DFT-HSE06 predicts that La$_{2}$Co$_{2}$GeSi in P4mm, tetragonal (remark: doubtful: it relaxed to a cell whose proportions differ from the given one's by over 8%) has a near-Fermi-level density of states (DOS, window half-width ≈ 0.4 eV) of 0.304 states/eV per atom, a degree of spin polarisation around E$_{F}$ of -2.57 % and a largest on-site spin moment of 1.924 μ_B. DFT-r2SCAN gives As$_\text{Sn}$ (site 3 of 3) in AuCu$_{7}$Sn$_{8}$ in P2/m, monoclinic (1 in 16) a near-Fermi-level density of states (DOS, window half-width ≈ 0.4 eV) of 0.322 states/eV per atom. DFT-r2SCAN predicts that TiPtAl2 in P4/mmm (remark: doubtful: the average over energy may be far from the value at the Fermi level itself, and can even change the other way) has a near-Fermi-level density of states (DOS, window half-width ≈ 0.4 eV) of 0.404 states/eV per atom. vdW-DF2 gives Mo$_\text{Pt}$ in PtAg$_{3}$ in Pm$\bar{3}$m, cubic (11.1% Mo) (remark: doubtful: a missing or small moment may come from starting with too little spin, or none) a near-Fermi-level density of states (DOS, window half-width ≈ 0.4 eV) of 0.505 states/eV per atom, a cell spin magnetic moment of 0.019 μ_B and a largest on-site spin moment of 0.015 μ_B.